Computed values

[DFT (r2SCAN)] CrMnAs2 (space group No. 58): magnetisation = 1.14 T, spin polarisation at Fermi level = 11 %
[DFT (r2SCAN)] NpBe2Si2 (space group No. 129): magnetisation = 0.65 T, spin polarisation at Fermi level = 33 %
[r²SCAN+rVV10] RbAgNpS3 (space group No. 63): magnetisation = 0.23 T
[DFT (r2SCAN)] MgZn2-type YbRu2: magnetisation = 0.24 T, spin polarisation at Fermi level = -41 %
[DFT (r2SCAN)] Pd2Pt9Au (space group No. 123): magnetisation = 0.083 T, spin polarisation at Fermi level = -16 %
[DFT (r2SCAN)] LaRhTiO6 (space group No. 5): magnetisation = 0.20 T
[DFT (r2SCAN)] GdLuAs2 (space group No. 166): magnetisation = 0.84 T, spin polarisation at Fermi level = 34 %
[DFT (r2SCAN)] Sr2CeRhO6 (space group No. 14): magnetisation = 0.083 T